DFT results

## bare amorphous InGaZnO4, surface In atom (bonded to 3 O, and to O of the adsorbate; 4.2 Å below the adsorbate-free surface's top heavy atom) beside adsorbed atomic O, coverage 0.86 per nm²
HSE06 ΔSCF on r²SCAN+rVV10 geometries results
remark: its lab check passed, but had no case like this; one small patch, and a learned potential made the glass; a bond of the surface opens
core-level In 3d5/2 binding-energy shift (relative to the substrate's own line): 0.18 eV

## (111) facet of In2O3 in the bixbyite structure, hydroxylated to 3.4 bridging OH per nm², surface In atom (bonded to 5 O, and to O of the adsorbate; 1.7 Å below the adsorbate-free surface's top heavy atom; one of 2 alike) beside the adsorbed product of the step O-H* + MoO2Cl2 → O-MoO2Cl* + HCl, coverage 0.56 × 10¹⁴ cm⁻²
HSE06 ΔSCF on r²SCAN+rVV10 geometries results
remark: its lab check passed, but had no case like this; the product may have lower forms
core-level In 3d5/2 binding-energy shift (relative to the substrate's own line): 0.33 eV